First-principles data

We ran harmonic transition-state theory on r2SCAN+rVV10//rev-vdW-DF2 on the dissociation of adsorbed AlClF into adsorbed AlF and Cl on the Al/Ir-terminated IrAl(110) surface (remark: the same calculation in rev-vdW-DF2 missed its lab check on barriers) and found that its log10 k_fwd (s⁻¹) at 200 °C is 8.4, its log10 k_fwd (s⁻¹) at 300 °C is 9.2, its log10 k_fwd (s⁻¹) at 400 °C is 9.8 and its log₁₀(k_−1/s⁻¹), reverse step, per site with θ = 1 for each reacting adsorbate, T = 300 °C is 10.8.
We ran harmonic transition-state theory on rev-vdW-DF2 on the splitting of SiIOH* into OH* and SiI* on the tetragonal MoSi2(112) surface with silicon as the outermost layer (remark: this method missed its lab check on barriers; no saddle, as the path falls straight to the products; further bonds break past the saddle) and found that its log10 k_fwd (s⁻¹) at 200 °C is 11.9, its log10 k_fwd (s⁻¹) at 300 °C is 12.1 and its log10 k_fwd (s⁻¹) at 400 °C is 12.1.
We ran harmonic transition-state theory on RPBE//rev-vdW-DF2 on the reaction Ru(cymene)(tmm)* → Ru(cyclo[C(CH(CH3)2)CHCHC(CH2)CHCH])(tmm)* + H* on Ru(0001) (cymene: p-cymene, tmm: trimethylenemethane) (remark: the reactant is unbound in this method, so this means little) and found that its log10 k_fwd (s⁻¹) at 200 °C is 10.1, its log10 k_fwd (s⁻¹) at 300 °C is 10.7 and its log10 k_fwd (s⁻¹) at 400 °C is 11.0.
When IrCl(CO)2* → IrCl(CO)* + CO* on Si-terminated IrSi(011) (b < a < c) is calculated with harmonic transition-state theory on r2SCAN+rVV10//rev-vdW-DF2 (remark: the same calculation in rev-vdW-DF2 missed its lab check on barriers), the log10 k_fwd (s⁻¹) at 200 °C is 4.7, the log10 k_fwd (s⁻¹) at 300 °C is 5.9, the log10 k_fwd (s⁻¹) at 400 °C is 6.9 and the log₁₀(k_−1/s⁻¹), reverse step, per site with θ = 1 for each reacting adsorbate, T = 300 °C is 8.4.
When the *Ta(CH3)2(NH2)Cl2 + *H → *Ta(CH3)(NH2)Cl2 + *CH4 step over N-terminated ε-phase TaN(10-11) is calculated with harmonic transition-state theory on rev-vdW-DF2 (remark: this method missed its lab check on barriers), the log10(k_f/s⁻¹) at 200 °C, per site at unit coverages is -1.5, the log10(k_f/s⁻¹) at 300 °C, per site at unit coverages is 1.1, the log10(k_f/s⁻¹) at 400 °C, per site at unit coverages is 2.9 and the log₁₀(k_−1/s⁻¹), reverse step, per site with θ = 1 for each reacting adsorbate, T = 300 °C is -1.7.
When the elementary step acac* + N2H4* -> Hacac* + NH2NH* on the Rh(211) surface (Hacac: acetylacetone (enol), acac: acetylacetonate) is calculated with harmonic transition-state theory on RPBE//rev-vdW-DF2 (remark: a lower minimum lies just before the saddle), the log10(k_f/s⁻¹) at 200 °C, per site at unit coverages is 5.6, the log10(k_f/s⁻¹) at 300 °C, per site at unit coverages is 6.5 and the log10(k_f/s⁻¹) at 400 °C, per site at unit coverages is 7.2.
When the dissociation of adsorbed CH3C(CH2)OH into adsorbed CH3C(CH)OH and H on the Al/Co-terminated CoAl(110) surface is calculated with harmonic transition-state theory on r2SCAN+rVV10//rev-vdW-DF2 (remark: the same calculation in rev-vdW-DF2 missed its lab check on barriers; the slab's lower magnetic state isn't used), the log10 k_fwd (s⁻¹) at 200 °C is 11.7, the log10 k_fwd (s⁻¹) at 300 °C is 12.0, the log10 k_fwd (s⁻¹) at 400 °C is 12.2, the log₁₀(k_−1/s⁻¹), reverse step, per site with θ = 1 for each reacting adsorbate, T = 300 °C is 7.7 and the log10 of the probability of reaction per surface impingement from the gas at 300 °C is 0.0.
We ran harmonic transition-state theory on optB88-vdW//rev-vdW-DF2 on the reaction TiI* → Ti* + I* on Si-terminated TiSi(210) (axes b < c < a) (remark: the same calculation in rev-vdW-DF2 missed its lab check on barriers) and found that its log10 k_fwd (s⁻¹) at 200 °C is 2.0, its log10 k_fwd (s⁻¹) at 300 °C is 3.8, its log10 k_fwd (s⁻¹) at 400 °C is 5.1 and its log₁₀(k_−1/s⁻¹), reverse step, per site with θ = 1 for each reacting adsorbate, T = 300 °C is 12.9.
We ran harmonic transition-state theory on RPBE//rev-vdW-DF2 on the reaction MoCl4* → MoCl3* + Cl* on Mo(110) precovered with 10.7 H per nm² (1.12 nm² cell) (remark: it may split as it lands; may be too fast, as any rise to the separated fragments isn't counted) and found that its log10 k_fwd (s⁻¹) at 200 °C is 9.9, its log10 k_fwd (s⁻¹) at 300 °C is 10.4 and its log10 k_fwd (s⁻¹) at 400 °C is 10.7.
We ran harmonic transition-state theory on RPBE//rev-vdW-DF2 on the reaction TiF4* + Si* → TiF3* + SiF* on Si-terminated C49-TiSi2(021) (axes a < c < b) (remark: DFT didn't follow the whole path) and found that its log10(k_f/s⁻¹) at 200 °C, per site at unit coverages is 3.8, its log10(k_f/s⁻¹) at 300 °C, per site at unit coverages is 5.2 and its log10(k_f/s⁻¹) at 400 °C, per site at unit coverages is 6.1.
When the reaction SiCl2I* → SiCl2* + I* on Si-terminated tetragonal WSi2(112) is calculated with harmonic transition-state theory on rev-vdW-DF2 (remark: this method missed its lab check on barriers; the saddle has no imaginary mode on a rigid slab; the surface itself rearranges), the log10 k_fwd (s⁻¹) at 200 °C is 11.4, the log10 k_fwd (s⁻¹) at 300 °C is 11.5, the log10 k_fwd (s⁻¹) at 400 °C is 11.7 and the log₁₀(k_−1/s⁻¹), reverse step, per site with θ = 1 for each reacting adsorbate, T = 300 °C is 7.4.
When the reaction Mo(CH3NCH2)(N(CH3)2)3* → Mo(N(CH3)2)3* + CH3NCH2* on Si-terminated Mo3Si(110) is calculated with harmonic transition-state theory on rev-vdW-DF2 (remark: this method missed its lab check on barriers), the log10 k_fwd (s⁻¹) at 200 °C is 9.9, the log10 k_fwd (s⁻¹) at 300 °C is 10.5, the log10 k_fwd (s⁻¹) at 400 °C is 10.9 and the log₁₀(k_−1/s⁻¹), reverse step, per site with θ = 1 for each reacting adsorbate, T = 300 °C is 2.8.